First-principles data

| Formula | Theory | Remark | Result |
|---|---|---|---|
| single copper adatom on copper (100) with zinc on a quarter of the top-layer lattice sites | GGA-PBEsol | not checked against measurements; the added element's arrangement is assumed | Ed (hopping, easiest direction) 0.615 eV; Ea for exchange with a surface atom 0.734 eV |
| lone Ru adatom on two epitaxial Ag monolayers strained to the in-plane lattice of the underlying W(110) | GGA-PBEsol | not checked against measurements; the adatom is partly embedded, or the surface buckles under it; probably depends on the cell's size; the added element's arrangement is assumed | Ed (hopping, easiest direction) 0.493 eV; Ea for exchange with a surface atom 0.854 eV |
| a single Mo adatom on Ru(0001) with Al in a quarter of its top layer | GGA-PBEsol | not checked against measurements; the added element's arrangement is assumed | Ed (hopping, easiest direction) 1.426 eV |